{"formula": "low-density amorphous InGaZnO4 (4.75 g/cm³)", "case": "In atom (with a share of the trapped electrons; neighbours O at 2.14, 2.14, 2.20 and 2.31 Å; nearest metal Ga at 2.78 Å; 1.9 Å from the defect) at an O vacancy (charge 0; the missing O was bonded to 1 In, 1 Ga and 1 Zn; nearest metals Ga at 1.5 Å, In at 1.9 Å, Zn at 2.2 Å, Ga at 3.3 Å and Ga at 3.4 Å)", "xc": "r2SCAN", "remark": "such values missed their lab check, which had only other elements; a learned potential made the glass; the sign means little, as η is near 1", "quadrupole coupling C_Q of ¹¹⁵In [MHz]": 214, "field-gradient asymmetry η": 0.84}